DFT results

| crystal | symmetry | functional | enthalpy of formation [eV/atom] | expt. |
|---|---|---|---|---|
| Sr₃SbO | Pm3̄m | DFT (PBE) | -1.52 | - |
| hydrogen phosphide | R3m | r²SCAN+D4 | -0.01 | - |
| NiAu(CN)3 | P21/m | DFT (r2SCAN) | 0.43 | - |
| CaRh₆SbAs₃ | P6̄m2 | DFT (PBEsol) | -0.63 | - |
| Cs₂K₂BeP₂ | R3̄m | r²SCAN+rVV10 | -0.51 | - |
| K₂LiV₃O₉ | Pna2₁ | r²SCAN+U | -2.38 | - |
| Li₃Al₂ | R3̄m | DFT (PBE) | -0.19 | - |
| Cs₂NaSbBr₆ | Fm3̄m | HSEsol | -1.42 | - |
| VFe₃Ni₄ | Fmmm | r²SCAN+rVV10 | -0.11 | - |
| CaNi₄Cu | P6̄m2 | DFT (PBEsol) | -0.10 | - |
| BaRuPdSb₂ | P4/nmm | DFT (r2SCAN) | -0.66 | - |
| Na2O | Fm-3m | r²SCAN+rVV10 | -1.38 | formation enthalpy = -99.45 kcal/mol (291 K) |
| TlAlS2 | C2/c | DFT (PBE) | -0.89 | - |
| Na6Mn5Te8 | C2 | DFT (r2SCAN) | -0.86 | - |
| vanadium(III) oxyfluoride | Pna2₁ | r²SCANh | -3.09 | - |
| caesium tin bromide | Pna2₁ | r²SCAN+rVV10 | -1.36 | - |